DFT results

crystal & space group & functional & formation enthalpy [eV/atom] \\
\hline
HfZr$_{3}$Cu$_{2}$ & P4mm & r2SCAN & -0.14 \\
HfZrAg2 & P4mm & PET-OMAD-S (machine-learned potential) & -0.16 \\